Simulation summary

| formula | space group | theory | formation energy [eV/atom] | experiment |
|---|---|---|---|---|
| uranium germanide U5Ge3 | I4/mcm | r²SCAN | -0.27 | U5Ge3 (P63/mcm): formation enthalpy = -56.2 kcal/mol (298 K) |
| lutetium hafnium selenide Lu4Hf3Se12 | C2/m | r2SCAN+D4 | -1.79 | - |
| TlPrS2 | R-3m | r2SCAN+rVV10 | -1.67 | - |
| K16CoMo7O32 | Pm | r2SCAN+U | -2.05 | - |
| SbAs3O9 | Cc | r²SCAN | -1.22 | - |
| tantalum molybdenum carbide Ta2MoC3 | P63/mmc | r²SCAN | -0.44 | - |
| Y2NiSi | Amm2 | r²SCAN | -0.66 | - |
| In2CdSiP4 | I-4 | HSE06 | -0.28 | - |
| Hg3Te2F2 | I213 | r2SCAN+rVV10 | -0.82 | - |
| MgInI3 | R-3 | HSE06+D3 | -0.83 | - |
| Ir3Ga | P63/mmc | r²SCAN | -0.06 | - |
| aluminum ruthenium oxide Al3RuO6 | R-3 | r²SCAN | -2.67 | - |
| scandium tin sulfide Sc4SnS3 | Pnnm | r²SCAN | -1.65 | - |
| TiWO5 | P4/n | r2SCAN+U+rVV10 | -2.57 | - |
| potassium hafnium selenide K2Hf2Se5 | Cmc21 | r²SCAN | -1.49 | - |
| Ba5Sb4Te3 | C2/m | r2SCAN+rVV10 | -1.44 | - |